Simulation summary

Q: What does DFT-HSE06 give for a •In≡P2O dangling bond with an added Cl, near the Al$_2$O$_3$/InP(001) interface with In termination (0.4 Å below interface 1 on the InP side, top Al$_2$O$_3$/cation-terminated InP(001) interface) (remark: one site in one model; shallow levels aren't counted; a lower structure may be missing; the passivant also bonds to other atoms)?
A: The stable charge across the gap of InP is 0.00 e.